Compound, Symmetry, Case, Theory, Density of states within about 0.4 eV of the Fermi energy [states/eV per atom], Spin polarization near the Fermi level [%], Total spin moment m_s of the cell [μB], Largest single-site spin moment (m_max) [μB]
cubic YPdZn4, F-43m, "Fe-for-Pd substitution (FePd), 1 out of 4", r2SCAN, 0.397, 7.86, 1.353, 2.690